Computed values

compound	symmetry	system	functional	remark	result
tetragonal As2CdMgZn	No. 142	-	r²SCAN	-	bulk modulus 55 GPa
monoclinic GaNb2O8Sc(11-1) slab	No. 3	-	r²SCAN	-	surface energy 1.04 J/m²
rhombohedral C2NOTi4	No. 166	-	r2SCAN, with independent particles	-	film's extinction coefficient k at 365 nm 1.79; film's refractive index n at 365 nm 2.83
triclinic AlBe2F14H4InNNa2Tl3	No. 1	-	HSE	-	calculated band gap 4.54 eV
trigonal Ag5Au2C2Ti3	No. 164	-	r²SCAN	-	formation energy -0.44 eV per atom
orthorhombic NiO3Ra	No. 36	-	Boltzmann equation in r2SCAN+U	without scattering by spins	ratio of the lattice thermal conductivity in r2SCAN+U at 300 K in the best direction to that in the worst 2.1; lattice thermal conductivity in r2SCAN+U at 300 K in the worst direction 1.17 W/(m K); mean lattice thermal conductivity at 300 K by the Boltzmann equation in r2SCAN+U 1.79 W/(m K)
hexagonal In3Ir2RhZr3	No. 189	-	r²SCAN	-	volume 18.8 Å³ per atom
hexagonal Al3La4	No. 191	-	r²SCAN	-	shear modulus 23 GPa; Young's modulus 59 GPa
CsK2P	Fm-3m	-	r2SCAN+rVV10	-	bulk modulus 20 GPa
orthorhombic Al4Be2Ru	No. 65	-	GGA-PBEsol	-	bulk modulus 130 GPa
trigonal GaHgIn2S3	No. 164	-	HSE06+D3	-	formation energy -0.50 eV per atom
CuBe2CrO4	P-3m1	-	r2SCAN+U	-	largest atomic moment 2.36 μB; magnetisation 0.00 T; lead of parallel spins over the best other order -95 meV per magnetic atom
Li6TeS2	P-3m1	-	HSE06+D3	-	formation energy -1.40 eV per atom
rhombohedral Al6Ca3O12Sr	No. 160	-	r²SCAN	-	net magnetic moment 0.00 μB per atom
orthorhombic BiO6SbW	No. 29	-	r2SCAN+rVV10	-	formation energy -1.88 eV per atom
tetragonal Al2GeTe	No. 122	-	G0W0 with the Wannier-Mott model (from r2SCAN)	with the binding by the Wannier-Mott model	calculated optical gap by G0W0 and the Bethe-Salpeter equation 1.82 eV; energy of the lowest direct exciton by G0W0 and the Bethe-Salpeter equation 1.82 eV
TiW3O8	P63mc	-	r2SCAN+U	-	bulk modulus 173 GPa
KIn3S5	R32	-	r2SCAN+rVV10	-	formation energy -0.91 eV per atom
BeSiF6	R-3	-	r²SCAN	-	density 3.43 g/cm³; energy above competing phases 101 meV/atom; cohesive energy 5.04 eV/atom
rhombohedral Zn(OH)2·H2O	No. 146	-	r²SCAN	-	electronic permittivity by r2SCAN 2.32
Na2MnTiS4	P2/m	-	r²SCAN	-	density 3.06 g/cm³; energy above competing phases 8 meV/atom; cohesive energy 4.14 eV/atom; states at Fermi level 0.17 per eV per atom
rhombohedral Al3Ba3Ga3O12SrTe	No. 146	-	r²SCAN	-	formation energy -2.81 eV per atom
monoclinic AlAsO4	No. 13	-	TASK	-	calculated excess of the least direct gap over the band gap in TASK 0.00 eV
orthorhombic BaS2SeSn	No. 62	-	HSE06+D3	-	calculated band gap 1.47 eV
monoclinic Cs4Ga4Hg3Te12Zn(001) slab	No. 15	-	r²SCAN	-	ionization potential 4.32 eV
NbMo2C2	R-3m	spin-orbit: if heavy	r²SCAN	-	logarithmic mean energy of the phonons that couple in r2SCAN, with any correction for spin-orbit coupling 22.8 meV; London penetration depth without defects in r2SCAN, with any correction for spin-orbit coupling 45 nm; coherence length without defects in r2SCAN, with any correction for spin-orbit coupling 48 nm; spread of the superconducting gap over the Fermi surface in r2SCAN, with any correction for spin-orbit coupling 31 %; product of λ and the phonons' mean square energy in r2SCAN, with any correction for spin-orbit coupling 970 meV²
Pt2Ga2O7	P2/m	-	r²SCAN	-	bulk modulus 193 GPa
AgHg3	P-6m2	-	r²SCAN	-	net magnetic moment 0.00 μB per atom
monoclinic Cs5P3Sn	No. 14	-	r²SCAN	-	bulk modulus 17 GPa
cubic Bi2CMg6	No. 225	-	r²SCAN	-	shear modulus 32 GPa; Young's modulus 79 GPa
orthorhombic B6GeLi	No. 64	-	r2SCAN+rVV10	-	volume 9.0 Å³ per atom
cubic Al2PtRh	No. 225	wavelength: 633, thickness: 10	GGA-PBEsol	-	mean absorption of a small sphere in water from 400 to 700 nm 21.1 μm² per μm³; mean absorption of a small sphere in water from 700 to 1350 nm 8.3 μm² per μm³; mean ε2 of the transitions between bands from 800 to 2500 nm 12.1